DFT results

| crystal | symmetry | theory | remark | energy of mixing from In3AlO6 and Ga3AlO6 in the R-3 structure [meV/atom] |
|---|---|---|---|---|
| InGa5Al2O12 | P1, No. 1 | DFT-LDA | doubtful: it includes the strain energy of another functional's geometry | 15.09 |